Calculated properties

Calculations on MgZrNi₄ in F4̄3m, #216 with DFT-r2SCAN yield an incompressibility of 167 GPa.
Calculations on Bi₄As₂Se₃ in P3̄m1, #164 with DFT-HSE06 (remark: without spin-orbit coupling) yield a computed Eg of 0.6 eV.